HSE06 gives Zn substituting for Pd (site 2 of 3) in IrPd5 (P-6m2) (1 in 45) a N(E) within ~0.4 eV of E_F of 1.207 states/eV per atom. PBEsol predicts that a Fe atom occupying a W lattice site (next to 4 V and 4 W) in NbVW₂ (No. 216) (x_Fe = 12.5%) has a N(E) within ~0.4 eV of E_F of 0.709 states/eV per atom. PBEsol gives ordered SrPt₂Ga₀.₅Al₁.₅ (No. 21) a N(E) within ~0.4 eV of E_F of 0.488 states/eV per atom. HSE06 predicts that Pb substituting for Si in TaSi2 (P3212) (1 in 18) has a N(E) within ~0.4 eV of E_F of 0.245 states/eV per atom. r2SCAN predicts that Ga2AlN2P (P63mc) has a N(E) within ~0.4 eV of E_F of 0.041 states/eV per atom. r2SCAN+SOC predicts that a neutral Pd-on-P antisite in BaPdP (No. 198) (24 atoms per supercell) has a N(E) within ~0.4 eV of E_F of 0.409 states/eV per atom. r2SCAN predicts that a Hf atom occupying a Nb lattice site in TaNb₂Mo₅ (No. 139) (sublattice concentration 1/8) has a N(E) within ~0.4 eV of E_F of 0.591 states/eV per atom. HSE06 gives Cd substituting for Ag in Sr2YAg2 (P4/mbm) (1 in 12) a N(E) within ~0.4 eV of E_F of 0.710 states/eV per atom.